Calculated properties

compound & system & method & remark & result \\
\hline
amorphous In-Zn oxide (In:Zn = 1:1) & O atom (bonded to 1 In and 3 Zn; 2.95 Å from the defect) at interstitial H (charge -1; as H on metal; nearest metals In at 1.8 Å, In at 1.9 Å, Zn at 2.9 Å, Zn at 3.0 Å and Zn at 3.2 Å) & r²SCAN & not checked against measurements; a learned potential made the glass; usually not the lowest form at this charge; without the cell's charged background, about 0.2 eV higher per unit of positive charge; with the core hole its sign may differ & initial-state chemical shift of the O 1s binding energy from its mean in the defect-free film -0.33 eV; initial-state O 1s core-level binding energy shift relative to the same atom in the defect-free structure -0.24 eV \\
Si solute at the Σ19(331)[1$\bar{1}$0] STGB in fcc Al & sitting substitutionally on Al positions, solute excess counted as 2.88 solute atoms per nm² & LAK + Landauer transport & the same calculation in r2SCAN missed its lab check on pure metals' clean boundaries; may not be converged & change in specific resistance relative to the clean grain boundary 0.011 fΩ m²; specific resistance 0.393 fΩ m²; R̄ 34.6 %; Landauer G/A 0.8801 ×10¹⁵ S/m² \\